- MgHf(SO<sub>4</sub>)<sub>3</sub> in R3c, (10-10) face: r²SCAN γ<sub>surf</sub> 0.88 J m⁻²
- CaHf<sub>4</sub>N<sub>6</sub> in C2/m, (10-1) face: r²SCAN γ<sub>surf</sub> 0.92 J m⁻²
- MgGeTeO<sub>6</sub> in P-31c, (0001) face: r2SCAN+rVV10 (remark: may be polar) γ<sub>surf</sub> 2.53 J m⁻²
- BaS3 in P21212, (201) surface: r2SCAN+rVV10 γ<sub>surf</sub> 0.46 J m⁻²
- SrIn<sub>2</sub>P<sub>2</sub> in P6<sub>3</sub>/mmc, (21-30) face: r2SCAN+rVV10 γ<sub>surf</sub> 0.94 J m⁻²
- pyrochlore Gd<sub>2</sub>Sn<sub>2</sub>O<sub>7</sub>, (211) face: r²SCAN (remark: may be polar) γ<sub>surf</sub> 1.91 J m⁻²
- NaAgTe in Pnma, (100) face: r2SCAN+rVV10 γ<sub>surf</sub> 0.44 J m⁻²
- Be in P63/mmc, (10-11) surface: r2SCAN+rVV10 γ<sub>surf</sub> 2.12 J m⁻² [observed: Be (hcp, P63/mmc): mean surface energy = 1 J/m²]
- La<sub>3</sub>Ga in Pm-3m, (111) face: r²SCAN γ<sub>surf</sub> 0.76 J m⁻²
- Sm4RhCu3 in Pmm2, (001) surface, another cut: r²SCAN γ<sub>surf</sub> 0.94 J m⁻²
- SrCaMgSi2O7 in P21, (100) surface: r²SCAN γ<sub>surf</sub> 1.12 J m⁻²
- ordered Mg<sub>0.5</sub>Zn<sub>0.5</sub>O in R-3m, (10-14) face: r2SCAN+rVV10 γ<sub>surf</sub> 1.16 J m⁻²